Computed values

γ-InSe (R3m) with N on 2% of the Se sites (3.4×10²⁰ cm⁻³), bulk layered crystal, periodic array of neutral dopants, site beside 3 In (in its layer's lower half, along z), at the undoped r2SCAN+rVV10 lattice, site symmetry 3m, no spin-orbit coupling by TASK on r2SCAN+rVV10 geometries (remark: not checked against measurements; another form is close in energy, and other methods may prefer it; its carriers are neither clearly free nor bound; the valence band edge is ill-defined) -> calculated average position of the spin-minority impurity-derived gap band with respect to the valence band top 0.14 eV, calculated low-energy edge of the spin-minority impurity band (IB) in the forbidden gap, measured from the VB top 0.09 eV, calculated in-gap IB maximum, E$_{max}$ − E$_{v}$ (minority spin) 0.22 eV, band filling of the minority-spin impurity states in the gap 2 %, N contribution to the minority-spin impurity band in the band gap 36 %, weight on the first coordination shell of N of the minority-spin impurity band (IB) within the bandgap 9 %